PtHf3S8, neutral S monovacancy (site 4 of 4) in a sheet, 36-site supercell / DFT-PBEsol (remark: doubtful) / E_vac − E_CBM: 4.98 eV
orthorhombic yttrium nickelate perovskite, (100) face, film thickness 5.5 Å / r2SCAN+rVV10 / E_vac − E_CBM: 5.55 eV
GaMnMg2N4 [#31], (110) face, film thickness 8.5 Å / SCAN / E_vac − E_CBM: 3.12 eV
cesium tetrafluoroantimonate [#5], (100) face, film thickness 3.8 Å / DFT-r2SCAN / E_vac − E_CBM: 2.28 eV
SrCu2SiS4 [I-42m], (100) surface, 6.1 Å film / DFT-PBEsol / E_vac − E_CBM: 3.43 eV
Ga2CuAsTe2 [#119], (100) face, film thickness 8.3 Å / DFT-PBEsol / E_vac − E_CBM: 4.07 eV
ordered AlP0.5Sb0.5 [#26], (010) face, film thickness 14.2 Å / DFT-PBEsol / E_vac − E_CBM: 4.21 eV
double perovskite RuNiLa2O6, (010) face, film thickness 5.6 Å / DFT-PBEsol (remark: doubtful) / E_vac − E_CBM: 3.96 eV
Sn2ZnBeAs4 [#82], (100) face, film thickness 8.6 Å / DFT-HSE06 / E_vac − E_CBM: 3.87 eV
strontium titanium trioxide [#11], (100) face, film thickness 5.4 Å / DFT-HSE06 / E_vac − E_CBM: 1.36 eV [lab value: SrTiO3 (Pm-3m): electron affinity 3.9 eV]
TlCsTeSe2 [#12], (010) face, film thickness 8.1 Å / HISS / E_vac − E_CBM: 3.67 eV
ordered In0.875Ga0.125Se0.625S0.375, sheet / DFT-r2SCAN (remark: doubtful) / E_vac − E_CBM: 4.24 eV